| Crystal | Space group | Method | Volume per atom [Å3/atom] |
|---|---|---|---|
| Zn3SnO4 | Cm | DFT-PBE | 14 |
| Fe2Ni2Co | I4/mmm | DFT-PBE | 11 |